DFT-r2SCAN run on Co2Pt2Ni3 in R3m, #160, Cu incorporated on the Ni sublattice (site 2 of 3), 8.33% Cu (remark: doubtful: differences from other cells or methods may come from unequal k-meshes, smearings or other settings) finished: total spin moment per cell = 24.47 Bohr magnetons
DFT-PBEsol run on AgHgSI in P212121, #19, (0 1 0) slab, 11.3 Å film finished: IP = 5.8 eV